Calculations on the Fm-3m Au(111)/P4/nmm LiOH(001) interface with r2SCAN+rVV10 yield a shortest interatomic distance across the interface of 2.54 Å and an interfacial dipole of 0.963 eV. Calculations on SiSe [Pnma] with HSE06 hybrid DFT yield a calculated band gap of 0.41 eV. With r2SCAN+rVV10 with HSE06 band edges, we obtain for R-3m Y2C(0001) deposited on R-3m KTbS2(10-14) (remark: this method failed a lab check: a barrier's change between two metals on one substrate; 4f levels left out) a ΦBn of 0.239 eV and a ΦBp of 2.90 eV. With r2SCAN+rVV10, we obtain for the I4/mmm TiAl3(101)/Cmcm CaSO4(001) interface (remark: this method failed a lab check: work of separation) an ideal work of separation of 0.437 J/m2.